a-In–Ga–Zn–O with cation ratio In:Ga:Zn = 3:1:1, Zn atom (bonded to 4 O; 2.66 Å from the defect) at an O vacancy (charge +2; the missing O was bonded to 1 In and 2 Ga; nearest metals Ga at 2.0 Å, In at 2.1 Å, Ga at 2.3 Å, Zn at 2.7 Å and In at 3.4 Å) by r2SCAN (remark: such values missed their lab check; a learned potential made the glass) → ⁶⁷Zn C_Q -15.1 MHz, asymmetry parameter of the nuclear quadrupole interaction 0.65
a-InGaZnO4 (low density, 4.75 g/cc), Zn atom (bonded to 4 O; 3.40 Å from the defect) at an O vacancy (charge 0; the missing O was bonded to 3 In; nearest metals In at 1.7 Å, In at 1.9 Å, In at 2.0 Å, Zn at 3.1 Å and Zn at 3.4 Å) by LAK on r2SCAN geometries (remark: such values missed their lab check; a learned potential made the glass) → ⁶⁷Zn C_Q -40.5 MHz
amorphous Ga-Zn-O with Ga:Zn = 1:5, Zn atom (bonded to 4 O; to 5 O without the defect; 2.72 Å from the defect) at an O vacancy (charge +2; the missing O was bonded to 4 Zn; nearest metals Zn at 1.9 Å, Zn at 2.4 Å, Zn at 2.7 Å, Zn at 2.8 Å and Ga at 3.1 Å) by HSE06 on r2SCAN geometries (remark: such values missed their lab check; a learned potential made the glass; includes a lasting rearrangement of the glass) → ⁶⁷Zn C_Q 20.2 MHz
a-In–Ga–Zn–O with cation ratio In:Ga:Zn = 2:1:3, Zn atom (bonded to 4 O at 1.88 to 2.07 Å), defect-free, quenched sample 1 by HSE06 on r2SCAN geometries (remark: such values missed their lab check; a learned potential made the glass) → ⁶⁷Zn C_Q -24.9 MHz
a-In–Ga–Zn–O with cation ratio In:Ga:Zn = 5:1:3, Zn atom (bonded to 5 O at 2.01 to 2.11 Å), defect-free, quenched sample 3 by HSE06 on r2SCAN geometries (remark: such values missed their lab check; a learned potential made the glass) → ⁶⁷Zn C_Q 21.0 MHz
amorphous Ga-Zn-O with Ga:Zn = 1:2, Zn atom (bonded to 4 O; 2.36 Å from the defect) at an O vacancy (charge +2; the missing O was bonded to 4 Zn; nearest metals Zn at 2.1 Å, Zn at 2.4 Å, Zn at 2.5 Å, Zn at 2.9 Å and Ga at 3.0 Å) by HSE06 on r2SCAN geometries (remark: such values missed their lab check; a learned potential made the glass; includes a lasting rearrangement of the glass) → ⁶⁷Zn C_Q 24.8 MHz
a-In–Ga–Zn–O with cation ratio In:Ga:Zn = 4:2:3, Zn atom (neighbours O at 1.94, 2.06 and 2.08 Å; H at 1.63 Å; nearest metal In at 3.13 Å; 1.63 Å from the defect) at interstitial H (charge -1; as H on metal; nearest metals Zn at 1.6 Å, In at 1.9 Å, In at 2.4 Å, In at 3.1 Å and In at 3.2 Å) by LAK on r2SCAN geometries (remark: such values missed their lab check; a learned potential made the glass; usually not the lowest form at this charge; includes a lasting rearrangement of the glass) → ⁶⁷Zn C_Q -19.6 MHz, asymmetry parameter of the nuclear quadrupole interaction 0.49
a-In–Ga–Zn–O with cation ratio In:Ga:Zn = 1:1:2, Zn atom (bonded to 4 O at 1.93 to 2.11 Å), defect-free, quenched sample 1 by LAK on r2SCAN geometries (remark: such values missed their lab check; a learned potential made the glass) → ⁶⁷Zn C_Q 32.1 MHz
amorphous In-Zn oxide (In:Zn = 1:1), Zn atom (bonded to 4 O; 3.30 Å from the defect) at an O vacancy holding one H (charge +1; as H on metal; the missing O was bonded to 1 In and 3 Zn; nearest metals Zn at 1.9 Å, Zn at 2.0 Å, Zn at 2.1 Å, Zn at 2.7 Å and In at 3.0 Å) by r2SCAN (remark: such values missed their lab check; a learned potential made the glass; includes a lasting rearrangement of the glass; the sign means little, as η is near 1) → ⁶⁷Zn C_Q -17.3 MHz, asymmetry parameter of the nuclear quadrupole interaction 0.94
a-In–Ga–Zn–O with cation ratio In:Ga:Zn = 1:3:6, Zn atom (bonded to 4 O; 3.88 Å from the defect) at interstitial H (charge +1; as a hydroxyl; nearest metals Zn at 2.4 Å, Zn at 2.5 Å, Zn at 2.7 Å, Ga at 2.9 Å and In at 2.9 Å) by r2SCAN (remark: such values missed their lab check; a learned potential made the glass) → ⁶⁷Zn C_Q 17.3 MHz, asymmetry parameter of the nuclear quadrupole interaction 0.23
a-In–Ga–Zn–O with cation ratio In:Ga:Zn = 1:3:2, Zn atom (bonded to 4 O at 1.90 to 2.02 Å), defect-free, quenched sample 7 by HSE06 on r2SCAN geometries (remark: such values missed their lab check; a learned potential made the glass) → ⁶⁷Zn C_Q -17.6 MHz
a-In–Ga–Zn–O with cation ratio In:Ga:Zn = 3:1:2, Zn atom (neighbours O at 2.05, 2.11, 2.18, 2.23 and 2.26 Å; H at 1.80 Å; nearest metal Zn at 2.86 Å; 1.77 Å from the defect) at an O vacancy holding one H (charge +1; as H on metal; the missing O was bonded to 2 In and 2 Zn; nearest metals Zn at 1.8 Å, In at 2.1 Å, In at 2.5 Å, Zn at 2.6 Å and In at 3.1 Å) by r2SCAN (remark: such values missed their lab check; a learned potential made the glass; the sign means little, as η is near 1) → ⁶⁷Zn C_Q 9.7 MHz, asymmetry parameter of the nuclear quadrupole interaction 0.95
a-In–Ga–Zn–O with cation ratio In:Ga:Zn = 5:1:6, Zn atom (bonded to 4 O; 3.50 Å from the defect) at an O vacancy holding two H (charge 0; as two H on metals; the missing O was bonded to 2 In and 1 Ga; nearest metals Ga at 1.8 Å, In at 2.1 Å, Zn at 3.0 Å, In at 3.2 Å and Zn at 3.4 Å) by r2SCAN (remark: such values missed their lab check; a learned potential made the glass; includes a lasting rearrangement of the glass) → ⁶⁷Zn C_Q -19.8 MHz, asymmetry parameter of the nuclear quadrupole interaction 0.08
amorphous In-Zn-O with In:Zn = 1:5, Zn atom (bonded to 4 O at 1.90 to 2.01 Å), defect-free, quenched sample 1 by HSE06 on r2SCAN geometries (remark: such values missed their lab check; a learned potential made the glass) → ⁶⁷Zn C_Q -14.5 MHz
a-In–Ga–Zn–O with cation ratio In:Ga:Zn = 2:1:1, Zn atom (bonded to 4 O; 3.27 Å from the defect) at interstitial H (charge -1; as a hydroxyl; nearest metals Ga at 2.4 Å, In at 2.7 Å, In at 2.9 Å, Zn at 2.9 Å and In at 3.1 Å) by HSE06 on r2SCAN geometries (remark: such values missed their lab check; a learned potential made the glass; the structure isn't a minimum in HSE06; it may ionize in a larger cell; metals trap two of the electrons, and in HSE06 such forms are almost never as stable as charge +1; includes a lasting rearrangement of the glass) → ⁶⁷Zn C_Q 25.0 MHz
amorphous In-Zn-O with In:Zn = 1:3, Zn atom (bonded to 3 O at 1.86 to 1.97 Å), defect-free, quenched sample 1 by LAK on r2SCAN geometries (remark: such values missed their lab check; a learned potential made the glass) → ⁶⁷Zn C_Q 56.3 MHz
a-In–Ga–Zn–O with cation ratio In:Ga:Zn = 1:1:4, Zn atom (bonded to 3 O; to 4 O without the defect; 2.54 Å from the defect) at an O vacancy holding one H (charge -1; as H on metal; the missing O was bonded to 1 Ga and 2 Zn; nearest metals Ga at 1.9 Å, Zn at 2.0 Å, Zn at 2.5 Å, Zn at 3.5 Å and Zn at 3.6 Å) by r2SCAN (remark: such values missed their lab check; a learned potential made the glass; metals trap two of the electrons, and in HSE06 such forms are almost never as stable as charge +1; includes a lasting rearrangement of the glass) → ⁶⁷Zn C_Q 49.6 MHz, asymmetry parameter of the nuclear quadrupole interaction 0.51
a-In–Ga–Zn–O with cation ratio In:Ga:Zn = 2:2:1, Zn atom (bonded to 5 O; 2.79 Å from the defect) at interstitial H (charge +1; as a hydroxyl; nearest metals Zn at 2.4 Å, In at 2.6 Å, In at 2.7 Å, Zn at 2.8 Å and Ga at 2.9 Å) by LAK on r2SCAN geometries (remark: such values missed their lab check; a learned potential made the glass) → ⁶⁷Zn C_Q -14.3 MHz